{"compound": "Sc3PdNi2", "space_group": "P4/mmm, #123", "system": "nickel-site iron, 1 out of 8", "method": "r²SCAN-L", "density of states within about 0.4 eV of the Fermi level [states/eV per atom]": 0.674}